First-principles data

| Formula | Space group | Theory | net magnetic moment μ [μB per atom] |
|---|---|---|---|
| MgPb3S2Se2 | I4/mmm | r2SCAN+rVV10 | 0.00 |
| Ge4Pb3SnTe8 | Cm | r2SCAN+rVV10 | 0.00 |